Calculated properties

SevenNet-0 (machine-learned potential) run on orthorhombic As₂B₃InSb₂ [Amm2, no. 38] finished: wavenumber of the lowest-lying optical phonon at the Brillouin zone centre (negative if imaginary) = 25.69 cm⁻¹
WC run on cubic AgMo₃ [Pm3̄n, no. 223] finished: DOS near EF (about ±0.2 eV) = 0.738 states/eV per atom
PET-MAD-S 1.6 (machine-learned potential) run on tetragonal N₂OZr₂ [I4/mmm, no. 139] finished: G_VRH = 38.32 GPa, polycrystalline Young's modulus (Hill) = 105.5 GPa, c11 = 171.2 GPa, c12 = 123.2 GPa, c13 = 112.2 GPa, c33 = 263.5 GPa
DFT (PBEsol) run on orthorhombic Cl₂Sr [Pnma, no. 62] finished: highest Γ-point phonon frequency of the simulation cell = 213.9 cm⁻¹
PBEsol+SOC run on LaYCuZn [F-43m] finished: bulk modulus B = 63 GPa
HSE12 run on orthorhombic AgPdSc [Cmcm, no. 63], on the lattice of ScPdZn finished: DOS near EF (about ±0.2 eV) = 0.417 states/eV per atom
DFT (r2SCAN) run on Sr5Se3STe [Cm] finished: density ρ = 4.388 g cm⁻³, average distance from each atom to its closest neighbor = 3.074 Å, unit cell dimension a = 14.10 Å, lattice parameter b = 6.340 Å, c lattice constant = 9.981 Å, angle between the a and c axes of the conventional cell = 134.9 °
PBEsol+SOC run on trigonal MoNbSeTe₃ [P3m1, no. 156], +3% biaxial strain in the (0001) plane finished: net magnetization = 0.0 Bohr magnetons per atom
DFT (PBEsol) run on AlB2-type B₂Nb, +1.6% biaxial strain in the (10-10) plane, other dimensions held finished: DOS near EF (about ±0.2 eV) = 0.350 states/eV per atom, average vF = 8.032 10⁵ m/s, ΔE vs. the undeformed cell = 9.287 meV/atom, avg. in-plane stress (+ = tension) = 11.00 GPa
DFT (r2SCAN) run on cubic Cu₄NiZr [F4̄3m, no. 216] finished: resistivity ρ at 300 K = 25 μΩ cm
PBEsol+SOC run on tetragonal Cu₂FeZn₄ [I4/mmm, no. 139] finished: DOS near EF (about ±0.2 eV) = 0.605 states/eV per atom, max. atomic spin moment ms = 2.200 μ_B, largest single-atom μ_orb (magnitude) = 0.087 μ_B
r2SCAN+D3(BJ)-ATM run on LiICl2 [P63/mmc] finished: wavenumber of the lowest-lying optical phonon at the Brillouin zone centre (negative if imaginary) = -34.37 cm⁻¹
DFT (LDA) run on orthorhombic CsCuS [Cmcm, no. 63], -1.2% uniaxial strain along [010] finished: theoretical minimum direct band gap = 1.676 eV
PET-OMAD-S (machine-learned potential) run on RbCsY2Se4 [P-6m2] (remark: without LO-TO splitting) finished: top zone-centre optical mode = 229 cm⁻¹
hybrid DFT (HSE06) run on orthorhombic HgPb₂S₃ [Cmcm, no. 63] finished: average volume per atom = 25 Å3/atom
hybrid DFT (HSE06) run on SrAuCuSi2 [I-4m2], +1.6% uniaxial strain along [001], other dimensions held finished: theoretical electronic band gap = 0.0 eV
DFT (PBEsol) run on YZr3Al8 [R3m] (remark: doubtful) finished: resistivity ρ at 300 K = 35 μΩ cm
DFT (PBEsol) run on monoclinic B₂BaCdO₆Sr [Cm, no. 8] finished: theoretical minimum direct band gap = 3.190 eV
DFT (PBEsol) run on Sr3In2O5Se [P4/mmm] finished: ΔEf = -2.1 eV per atom
HSEsol run on monoclinic CaMg₃Se₄ [Cm, no. 8], at 3 GPa finished: average volume per atom = 24 Å3/atom
SOGGA run on orthorhombic Cu₂GeS₃ [Imm2, no. 44], +2.4% uniaxial strain along [001], other dimensions held finished: DOS near EF (about ±0.2 eV) = 0.089 states/eV per atom, ΔE vs. the undeformed cell = 3.277 meV/atom, uniaxial normal stress (compression negative) = 2.659 GPa
r2SCAN+rVV10 run on ZrSn2SSe5 [P3m1] finished: effective mass of electrons = 0.44 m_0
DFT (LDA) run on tetragonal Cu₄Ti₃ [I4/mmm, no. 139], +2% biaxial strain in the (001) plane finished: net magnetization = 0.0 Bohr magnetons per atom
MS2 run on tetragonal PtTa [P4/mmm, no. 123] finished: ΔEf = -0.7 eV per atom
hybrid DFT (HSE06) run on tetragonal Ba₂O₆TlV [I4/m, no. 87] (remark: doubtful) finished: bulk modulus B = 149 GPa
hybrid DFT (HSE06) run on ZrSn3S7Se [P3m1] finished: theoretical electronic band gap = 1.4 eV
hybrid DFT (HSE06) run on zinc blende GaN [F4̄3m, no. 216] finished: unit cell dimension a = 4.498 Å, density ρ = 6.112 g cm⁻³, average distance from each atom to its closest neighbor = 1.948 Å, mean bond length at the Ga site for 4-fold coordination = 1.948 Å [expt.: a = 4.5 Å (zincblende, 298 K), density 6.095 g/cm³ (zincblende)]
r2SCAN+rVV10 run on monoclinic GeNiO₆Pt [Cm, no. 8] finished: highest Γ-point phonon frequency of the simulation cell = 642.7 cm⁻¹, ΔE_mix vs. C2/m Ni₂GeO₆ and C2/m Pt₂GeO₆ = 12.07 meV/atom
DFT (r2SCAN) run on HfNbN2 [P-3m1], on the lattice of HfZrN2 finished: DOS near EF (about ±0.2 eV) = 0.183 states/eV per atom
hybrid DFT (HSE06) run on cubic Cu₃Li [Pm3̄m, no. 221] (remark: without LO-TO splitting) finished: top zone-centre optical mode = 394 cm⁻¹
hybrid DFT (HSE06) run on orthorhombic AgCaIn₂ [Cmcm, no. 63] finished: DOS near EF (about ±0.4 eV) = 0.261 states/eV per atom
hybrid DFT (HSE06) run on cubic IrPTi [F4̄3m, no. 216], at 2 GPa finished: theoretical minimum direct band gap = 2.350 eV